First-principles data

We ran DFT (PBE) on Fe6ZnSn in P2/m and found that its ⟨d$_{NN}$⟩ (Sn site, 14-fold coordination) is 2.834 Å.